DFT results

SiSn in R-3m, (0001) slab, 13.7 Å layer with hydrogen surface passivation
functional: HSE06@PBE
computed band gap: 1.2 eV

Zn5SeTe4 in I-4, (100) slab, film thickness 9.5 Å
functional: PBEsol
electron affinity: 3.9 eV

gallium aluminum arsenide GaAlAs2 in P3m1, (11-20) slab, film thickness 8.1 Å
functional: PBE
avg. NN distance r_NN: 2.457 angstrom
film thickness t from the outermost nuclear positions: 6.543 angstrom
smallest interatomic separation: 2.427 angstrom

In2AlAs3 in Imm2, (100) surface, 8.4 Å film
functional: PET-MAD-S 1.6 (machine-learned potential)
γ_surf: 0.6 J/m²

tantalum tungsten telluride TaWTe4 in Cm
functional: LDA
remark: doubtful: it includes the strain energy of another functional's geometry
enthalpy of formation: -0.2 eV per atom

Li-Pt-Cd-Zn compound LiPt3CdZn3 in P-4m2, Ag_{Li} defect, 1/4 substitution
functional: PET-OMat-S (machine-learned potential)
energy of substitution: 1.3 eV

Mg3Zn2HgO6 in C2, (100) surface, 9.8 Å film
functional: PBEsol
electron affinity: 4.6 eV

SrCu2Sb2 in P4/nmm
functional: PBE+D3(BJ)
density of states within about 0.2 eV of the Fermi energy: 0.326 states/eV per atom

Al2InPAs2 in I-4m2, (100) slab, film thickness 4.1 Å
functional: revTPSS
remark: doubtful: it includes the strain energy of another functional's geometry
γ_surf: 0.6 J/m²

GeSi3O8 in Cmmm, Sb_{Si} defect (site 1 of 2), 1/6 substitution
functional: PBEsol
remark: doubtful
total spin moment m_s of the cell: 0.250 Bohr magnetons
maximum local spin moment: 0.042 Bohr magnetons

Pt2SeSTe2, sheet
functional: HSE06@PBE
remark: doubtful
IP: 6.1 eV

L10 CuNi in P4/mmm
functional: PW91
remark: doubtful
density of states within about 0.4 eV of the Fermi energy: 1.073 states/eV per atom

NiAs-type BiPt in P6_3/mmc, (11-20) slab, film thickness 4.3 Å
functional: PBE
density of states within about 0.2 eV of the Fermi energy: 0.467 states/eV per atom

indium phosphide InP, (110) slab, film thickness 10.5 Å
functional: PBE
IP: 5.2 eV
measured: ionisation energy 5.68 eV (single crystal, (110) face, photoelectric threshold)

La2Al2I in P63/mmc, neutral La vacancy, 30-atom cell, from the pure elements
functional: r2SCAN
defect formation energy: 2.8 eV

Sc3B2AlN6 in Cm
functional: PBEsol
computed band gap: 1.2 eV